DFT results

crystal & space group & method & result \\
\hline
TbLu₃C₂F₂ & R3m & r²SCAN & mass per unit volume 9.20 g/cm3; E_hull (compound itself excluded from the hull) 13 meV atom⁻¹; N(E_F) 0.16 per eV per atom \\
ZrI₂ & C2/m & r²SCAN+D3 & mass per unit volume 6.03 g/cm3; E_hull (compound itself excluded from the hull) 89 meV atom⁻¹; N(E_F) 0.40 per eV per atom \\
Ni3Mn2TiO8 & Cm & r²SCAN+U & mass per unit volume 5.51 g/cm3; E_hull (compound itself excluded from the hull) 77 meV atom⁻¹ \\
KPdF₄ & P2₁/c & r²SCAN & enthalpy of formation -2.1 eV atom⁻¹ \\